First-principles data

Nb2Rh2AlSb (I-42d, #122) / PBEsol / isotropic shear modulus μ (Hill approximation): 72.31 GPa / E_VRH: 190.6 GPa / elastic stiffness coefficient c11: 261.1 GPa / elastic stiffness coefficient c12: 132.7 GPa / elastic stiffness coefficient c13: 131.4 GPa